Calculated properties

At the HISS level, an O vacancy in the near-interface region of amorphous HfO2 on a single MoS2 layer (a-HfO2 side, 3.0 Å from interface 2, site with 4 Hf nearest neighbors) (remark: one site in one model; shallow levels aren't counted; a nearby site is lower; a lower state of another sort isn't counted; a lower structure may be missing) shows an energetically favored charge state across the whole bandgap of monolayer (ML) MoS2 of 2 e.